DFT results

Q: What does r2SCAN give for the (110) surface of half-Heusler TiIrAs in F-43m (6.2 Å film)?
A: The E_vac − E_F is 4.2 eV.

Task: estimate the r2SCAN result for the (311) surface of Pu3Ga in Pm-3m (8.0 Å film) (remark: not the ground state).
Answer: E_vac − E_F 2.9 eV

Q: What does PBEsol give for a slab cut parallel to the (0001) plane of BaMo3Te3 (about 11 Å thick, with thallium in place of the outermost barium)?
A: The E_vac − E_F is 3.7 eV.

Q: What does WC give for the (001) surface of AuAl in P4/nmm (10.5 Å film)?
A: The E_vac − E_F is 4.3 eV.

Task: estimate the vdW-DF2 result for the (100) surface plane of Ti2IrO5 in C2/m (slab thickness = 9.6 Å).
Answer: E_vac − E_F 6.0 eV

Task: estimate the SG4 result for the (10-10) surface plane of La3Pd2CuIn3 in P-62m (slab thickness = 19.7 Å).
Answer: E_vac − E_F 2.6 eV

Task: estimate the N12 result for the (11-20) surface plane of Ba2Au6ZnGa in R-3m (slab thickness = 10.3 Å).
Answer: E_vac − E_F 3.7 eV

Q: What does r2SCAN give for a slab cut parallel to the (11-20) plane of Hf4Sb2AsP (about 8 Å thick, with boron in place of the outermost phosphorus)?
A: The E_vac − E_F is 4.1 eV.

Task: estimate the PBEsol result for the (100) surface plane of Sc5SiSe4 in I4/m (slab thickness = 4.3 Å).
Answer: E_vac − E_F 3.3 eV

Q: What does HSE06 give for the (110) surface of Rh4Cu in I4/m (4.2 Å film)?
A: The E_vac − E_F is 4.7 eV.

Q: What does PBEsol give for the (10-10) surface plane of Zr2Ga in P63/mmc (slab thickness = 8.3 Å)?
A: The E_vac − E_F is 3.9 eV.

Q: What does PBEsol give for the (100) surface of EuRhSi3 in I4mm (6.2 Å film)?
A: The E_vac − E_F is 4.0 eV.